r2SCAN gives Al1 Ba2 Cu3 Ge4 in P-4m2, No. 115 a mean ε2 over 800–2500 nm (interband only, no Drude term) of 21.
r2SCAN predicts that Ga2 Pd5 Y1 in I4/mmm, No. 139 has a mean ε2 over 800–2500 nm (interband only, no Drude term) of 29.